{"formula": "CsVS2O8", "sg": "P-3", "case": "neutral S interstitial, 36-atom cell", "xc": "PBEsol", "net spin magnetic moment per cell [μ_B]": 6, "highest spin moment of any atom [μ_B]": 1.668}
{"formula": "Ca2BiSbO6", "sg": "R3", "case": "Pb substituting for Bi, 1 in 4", "xc": "r2SCAN", "net spin magnetic moment per cell [μ_B]": 1, "highest spin moment of any atom [μ_B]": 0.170}